Calculated properties

When a C atom (in C8H23N2Si; bonded to 2 H, N and C; C-N 1.50 Å, C-C 1.51 Å; one of 2 alike) of reacted SiH2(NEt2)2 (turned into C8H23N2Si (with H from the slab, on Ru)) on (0001) surface of ruthenium with every fcc hollow occupied by one hydrogen atom (at a coverage of 0.63/nm²) is calculated with PBEsol ΔSCF on r2SCAN+rVV10 geometries (remark: not checked against measurements; other products may be lower), the core-level C 1s binding-energy shift (relative to C bonded to 2 H, N and C in gaseous SiH2(NEt2)2, after adding the adsorbate-free surface's work function) is 0.39 eV. When S migration by the interstitial mechanism in TaSi2 (space group P6222) (at rest S takes a site of Si and pushes that atom out) is calculated with r2SCAN+rVV10 on rescaled r2SCAN geometries (remark: not checked against measurements; reaching this path from the most stable site may cost more), the E<sub>m</sub> (3D diffusion, without ZPE) is 0.81 eV and the 3D diffusion barrier with r2SCAN zero-point correction is 0.80 eV. When aqueous H<sub>2</sub>O<sub>2</sub> etching of the Hf-O bond in a Hf(OH)<sub>3</sub>-OTi(OH)<sub>3</sub> cluster modelling doped or mixed HfO<sub>2</sub> (O-O bond of H<sub>2</sub>O<sub>2</sub> not broken) (microsolvated by 3 extra waters, 1 mol/L etchant, metal binds the entering ligand first) is calculated with LC-ωPBE-D3(BJ)/SMD//B3LYP-D4 (remark: this method missed its lab check; the metal has fewer neighbors than in many solids, so may react far more easily than its film; the metal may hold too few waters; ωB97M-V's barriers on metals are below measured ones; forms with a further bridge, which can be much lower, were left out), the activation free energy at 25 °C (largest rise from the reactants or any earlier minimum) is 58.5 kJ/mol and the log10(k<sub>Eyring</sub>/s⁻¹) per bond at 25 °C with 1 mol/L etchant is 2.5. When randomly distributed substitutional Al on Si sites in nickel disilicide (NiSi<sub>2</sub>) (space group Fm-3m) (Si-site fraction 4%, overall site fraction 2.9/100) is calculated with DFT-PBEsol, the density of states at the Fermi level is 0.26 states/(eV atom). When the recoil ejection of Br from the surface of reconstructed amorphous InGaZnO<sub>4</sub> with OH, then OH replaced by Br at 0.9 per nm² (outermost Br atom with 1 Br-In bond to the surface, 4.526 eV recoil along the outward surface normal, 1.16 nm² cell, 0 K, single trajectory) is calculated with r2SCAN molecular dynamics (remark: a learned potential made the glass), the normal translational energy E<sub>n</sub> of Br at time 16.3 fs is 4.02 eV, the normal translational energy E<sub>n</sub> of Br at time 32.8 fs is 3.28 eV, the normal translational energy E<sub>n</sub> of Br at time 52.3 fs is 2.57 eV, the normal translational energy E<sub>n</sub> of Br at time 73.3 fs is 2.02 eV, the normal translational energy E<sub>n</sub> of Br at time 97.3 fs is 1.61 eV and the normal translational energy E<sub>n</sub> of Br at time 122.8 fs is 1.36 eV. When the reaction Co(acac)2(g) + Si2H6(g) → Co(s) + 2 SiH3OC(CH3)(CHC(CH3)(O))(g) (acac: acetylacetonate) is calculated with optB88-vdW//rev-vdW-DF2 (remark: this method missed its lab check, putting depositions too far uphill), the reaction energy (electronic) is -1.09 eV, the reaction free energy at 200 °C with each gas at 1 bar is -1.14 eV, the reaction free energy at 300 °C with each gas at 1 bar is -1.16 eV and the reaction free energy at 400 °C with each gas at 1 bar is -1.17 eV. We ran PBEsol on r2SCAN+rVV10 geometries on a shorted capacitor of polar (Pca21) HfO2 (001) between Ti-ended TiC(111) electrodes (8 cation planes thick, rock-salt TiC strained to fit the film, abrupt single-domain model, polarization counted from cubic fluorite) (remark: the same calculation in r2SCAN+rVV10 missed its lab check; includes any change in the interface's bonding) and found that its n-type SBH difference between polarization states (away from minus toward the electrode) is 0.43 eV. When the band of the symmetric C-H stretch of CH2 bonded to C and O (the higher in wavenumber of 2 such; one mode per cell) at the reacting site after the step O-HfCl3* + glycol → O-HfCl2(OCH2CH2OH)* + HCl (earlier: HfCl4 binds at O-H and loses Cl as HCl) on α-cristobalite SiO2(101) with 4.9 single silanols per nm² (1.6 nm² cell) is calculated with DFT-PBEsol (remark: not checked against measurements; another conformer than in r2SCAN+rVV10; the product may have lower forms; rough, from few k-points), the total in-plane IR intensity per cell (both components added) is 12 km/mol. We ran DD-PBE0 on HSE06 geometries on the (Sc<sub>Al</sub>–Y<sub>Al</sub>) defect complex in wurtzite aluminum nitride (space group P6<sub>3</sub>mc) (charge -1, spin 1/2, about C1 symmetry, nucleus: N with 4 Al at 1.87 to 1.93 Å, 3.62 Å from the atom with the most spin) and found that its ¹⁴N Fermi contact hyperfine constant is 15.0 MHz, its ¹⁴N dipolar HFCC A<sub>dip</sub> (A∥ = A<sub>iso</sub> + 2A_dip) is 0.87 MHz and its Voronoi spin population of the atom is 0.036 electrons. We ran HSE06 on r2SCAN geometries on BAs (F-43m) with Si on 6.25% of the As sites (2.3×10²¹ cm⁻³) (periodic array of neutral dopants, at the undoped r2SCAN lattice, no spin-orbit coupling) (remark: not checked against measurements) and found that its Ω<sub>cell</sub> × rms hole–dopant matrix element M<sub>kk</sub>′ for k and k′ 0.93 Å⁻¹ apart at 0.52 eV from the band edge is 62 eV Å³. We ran harmonic transition-state theory on RPBE//rev-vdW-DF2 on the reaction Zr(CH3CH(CH2)CH3)CpCl2* → ZrCpCl2* + CH3CH(CH2)CH3* on Al-terminated D023-ZrAl3(110) (remark: the barrier may be too low, as DFT didn't follow the whole path) and found that its log10 of the forward rate coefficient in s⁻¹ at 200 °C is 13.0, its log10 of the forward rate coefficient in s⁻¹ at 300 °C is 13.1, its log10 of the forward rate coefficient in s⁻¹ at 400 °C is 13.1 and its log10 of the site-normalized backward rate constant in s⁻¹ at unit coverages, 300 °C is 1.0. We ran r2SCAN+rVV10 on the reaction Si-Si + HCl → Si-Cl + H-Si of one molecule with one Si-Si bond in Si-rich a-SiN:H with 13 at.% H (Si<sub>52</sub>N<sub>56</sub>H<sub>16</sub> model) (bond length 2.6 Å (site chosen for a low product energy), attacked Si bonded to 2 N and 2 Si, leaving Si bonded to 1 N and 3 Si, angles to the bond 109°, 112° and 126°) (remark: this method missed its lab check on reaction energies; the glass is a bond-switching model; the molecule splits at another bond first) and found that its Gibbs free energy of reaction at 25 °C with each gas at 1 bar is -0.46 eV, its Gibbs free energy of reaction at 400 °C with each gas at 1 bar is 0.14 eV and its Gibbs free energy of reaction at 900 °C with each gas at 1 bar is 0.91 eV.